With DFT-PBEsol, we obtain for a neutral V vacancy (site 1 of 4) in TiTa3V8 (space group P3m1) (36-atom cell) a density of states within about 0.4 eV of the Fermi level of 1.220 states/eV per atom.
Calculations on InTe-II with DFT-r2SCAN (remark: doubtful) yield a density of states within about 0.4 eV of the Fermi level of 0.476 states/eV per atom.
Calculations on a neutral vacancy on the titanium sublattice (V_Ti) in Ti3Ir2NiAl3 (space group P-62m) (27-atom supercell) with HSE03 yield a density of states within about 0.4 eV of the Fermi level of 0.456 states/eV per atom.
Calculations on a lead atom occupying a tin lattice site (Pb_Sn) in Ta6CoSn2 (space group P31m) (substitution level 1/6) with DFT-HSE06 yield a density of states within about 0.4 eV of the Fermi level of 0.432 states/eV per atom.
Calculations on RhCu (space group I4_1/amd) with rev-vdW-DF2 yield a density of states within about 0.4 eV of the Fermi level of 1.175 states/eV per atom.
With DFT-r2SCAN, we obtain for a magnesium atom occupying an indium lattice site (Mg_In) in InSnBi (space group F-43m) (substitution level 1/8) a density of states within about 0.4 eV of the Fermi level of 0.441 states/eV per atom.
Calculations on La3Cu (space group Pnma) with DFT-HSE06 yield a density of states within about 0.4 eV of the Fermi level of 0.963 states/eV per atom, a shear modulus (Hill average) of 8.41 GPa, a Young's modulus (Hill average) of 23.22 GPa and a Poisson's ratio (Hill average) of 0.380.
Calculations on a neutral Cu vacancy (next to 8 Al and 2 Ir) in RuIrCu2Al8 (space group P422) (48-atom cell) with DFT (LDA) yield a density of states within about 0.4 eV of the Fermi level of 0.438 states/eV per atom.